Simulation summary

Task: estimate the DFT-r2SCAN result for an O atom (bonded to 2 In and 1 Ga; 3.91 Å from the defect) at interstitial H (charge +1; as a hydroxyl; nearest metals Ga at 2.3 Å, Ga at 2.5 Å, Zn at 2.7 Å, Ga at 3.3 Å and In at 3.3 Å) in amorphous In-Ga-Zn oxide (In:Ga:Zn = 2:1:2) (remark: such values missed their lab check; a learned potential made the glass; includes a lasting rearrangement of the glass).
Answer: quadrupole coupling C_Q of ¹⁷O 4.22 MHz and field-gradient asymmetry η 0.80